| Formula | Symmetry | Case | Method | Substitution energy [eV] |
|---|---|---|---|---|
| hexagonal Sc₄InC₂S | P-6m2 | zinc atom occupying an indium lattice site (Zn(In)), 1 out of 4 | HSE06 hybrid DFT | 1.14 |
| tetragonal Ta₂MoGa | P4/mmm | tin atom occupying a gallium lattice site (Sn(Ga)), 1 out of 8 | GGA-PBEsol | 0.86 |